DFT results

Crystal, Space group, Method, Result
Rh2MoO6, P2, HSE06, "calculated smallest direct band-gap energy Eg,dir 1.35 eV"
CaPbTeO6, P42nm, r2SCAN, shear modulus μ 59 GPa; elastic modulus 155 GPa